HfLi₂N₂ (space group P3̄m1, No. 164)
functional: r2SCAN
E_form: -1.36 eV atom⁻¹